At the r2SCAN meta-GGA level, In4GeSb2Te (space group I-4) shows a mean specific surface energy of the Wulff polyhedron of 0.48 J/m2, a relative area of the most exposed facet family in the Wulff construction of 63 %, a flatness of the equilibrium crystal habit of 1.028, an elongation ratio of the Wulff shape of 1, a degree of sphericity of the equilibrium crystal habit of 0.93 and an energy of formation for a particle 5 nanometres in size of -0.114 eV/atom.